Within RPBE on rescaled r2SCAN geometries, a pair of substitutional nickel (replacing copper) and interstitial oxygen atoms in cubic copper (Fm3̄m, cubic) (108-site supercell) (remark: not checked against measurements) is found to have an E_b of the most stable configuration found (E_b > 0 for attraction) of 0.052 eV.